At the HSE06 ΔSCF on r2SCAN+rVV10 geometries level, a C atom (in C2H6In; bonded to 3 H and In; one of 2 alike) of reacted InMe3 (split into C2H6In (on O) and CH3 (on Si)) on dehydrated amorphous SiO2 surface exposing strained silicon atoms and bearing 1.4 free OH groups per square nanometer (coverage 0.69 × 10¹⁴ cm⁻²) (remark: its lab check passed, but had no case like this; one small patch, and a learned potential made the glass; the surface is metastable, as it has a lower form; other products may be lower) shows a BE(C 1s) relative to E_vac of the surface prior to adsorption (single-line experimental calibration) of 289.73 eV.
At the PBEsol ΔSCF on r2SCAN+rVV10 geometries level, a C atom (bonded to 2 H and C, and to 2 Mo of the surface) of intact adsorbed C2H4 on bare Mo(110) (coverage 0.89 per nm²) (remark: at best metastable, as a reacted form is lower) shows a C 1s BE (vs. EF, one-point calibration to experiment) of 284.09 eV.
At the RPBE ΔSCF on r2SCAN+rVV10 geometries level, a C atom (bonded to H, C and N, and to Ru of the surface; one of 2 alike) of intact adsorbed 1,3-dimethylimidazol-2-ylidene on adsorbate-free Ru (0001) facet (coverage 0.99 × 10¹⁴ cm⁻²) (remark: its lab check passed, but had no case like this) shows a C 1s BE (vs. EF, one-point calibration to experiment) of 285.26 eV.
At the r2SCAN ΔSCF on r2SCAN+rVV10 geometries level, a C atom (bonded to 3 F and C; one of 2 alike) of intact adsorbed hexafluoroacetylacetone (enol) on adsorbate-free Cu (111) facet (coverage 1.14 × 10¹⁴ cm⁻²) (remark: its lab check passed, but had no case like this) shows a C 1s BE (vs. EF, one-point calibration to experiment) of 291.25 eV.
According to r2SCAN ΔSCF on r2SCAN+rVV10 geometries, a C atom (in C10H24MoN3; bonded to 3 H and C; one of 6 alike) of the adsorbed product of the step Si-H* + Mo(NtBu)2(NMe2)2 → Si-Mo(NtBu)2(NMe2)* + HNMe2 on H–Si(100)(2×1) with one Si–H bond per dimer atom (coverage 0.85 × 10¹⁴ cm⁻²) (remark: its lab check passed, but had no case like this; the product may have lower forms) has a BE(C 1s) relative to E_vac of the surface prior to adsorption (single-line experimental calibration) of 289.54 eV.
At the HSE06 ΔSCF on r2SCAN+rVV10 geometries level, a C atom (in C5H9O2; bonded to 4 C) of reacted tBuCOOH (split into C5H9O2 (on Hf) and H (on O)) on monoclinic HfO2(-111) hydroxylated to 2.3 bridged and 2.3 terminal OH groups/nm² (coverage 0.76 × 10¹⁴ cm⁻²) (remark: its lab check passed, but had no case like this; other products may be lower) shows a BE(C 1s) relative to E_vac of the surface prior to adsorption (single-line experimental calibration) of 290.71 eV.
At the RPBE ΔSCF on r2SCAN+rVV10 geometries level, a C atom (bonded to 3 C, and to Ir of the surface) of intact adsorbed (1,3-cyclohexadiene)(methylcyclopentadienyl)iridium on adsorbate-free Ir (111) facet (coverage 0.98 × 10¹⁴ cm⁻²) (remark: its lab check passed, but had no case like this; partly dissociated, with a bond stretched by over 18%) shows a C 1s BE (vs. EF, one-point calibration to experiment) of 284.51 eV.
At the RPBE ΔSCF on r2SCAN+rVV10 geometries level, a C atom (in C8H10O2Ru; bonded to O and Ru, and to 2 Ru and Al of the surface; one of 2 alike) of reacted tricarbonyl(2,3-dimethylbutadiene)ruthenium (split into C8H10O2Ru (on Al and Ru) and CO (on Ru)) on clean (110)-oriented RuAl surface (coverage 1.00 × 10¹⁴ cm⁻²) (remark: its lab check passed, but had no case like this; other products may be lower) shows a C 1s BE (vs. EF, one-point calibration to experiment) of 285.19 eV.
According to PBEsol ΔSCF on r2SCAN+rVV10 geometries, a C atom (bonded to H, 2 C and Hf; one of 5 alike) of gaseous (cyclopentadienyl)tris(dimethylamido)hafnium (HfCp(NMe2)3) (isolated-molecule calculation) (remark: its lab check passed, but lacked some of these elements) has a binding energy Eb of the carbon 1s level with respect to the vacuum level on a scale anchored to one measured peak of 290.00 eV and a C 1s BE shift from C with 4 bonded H neighbors in CH4 vapor of -0.84 eV.
At the r2SCAN ΔSCF on r2SCAN+rVV10 geometries level, a C atom (in C3H8AlO2; bonded to 3 H and C; one of 2 alike) of the adsorbed product of the step O-AlMe(OiPr)* + H2O → O-Al(OH)(OiPr)* + CH4 (earlier: AlMe2(OiPr) monomer binds at O-H and loses Me as CH4) on hydroxylated α-Al2O3(0001) slab carrying 15.3 bridging OH groups per square nanometer of surface (coverage 0.73 × 10¹⁴ cm⁻²) (remark: its lab check passed, but had no case like this; the product may have lower forms) shows a BE(C 1s) relative to E_vac of the surface prior to adsorption (single-line experimental calibration) of 289.03 eV.
According to r2SCAN ΔSCF on r2SCAN+rVV10 geometries, a C atom (bonded to O and 2 C, and to N of the surface) of intact adsorbed hexafluoroacetylacetone (enol) on β-Si3N4(0001) with 6.0 NH2 and 6.0 NH per nm² (coverage 0.67 per nm²) (remark: its lab check passed, but had no case like this; at best metastable, as a reacted form is lower) has a BE(C 1s) relative to E_vac of the surface prior to adsorption (single-line experimental calibration) of 292.02 eV.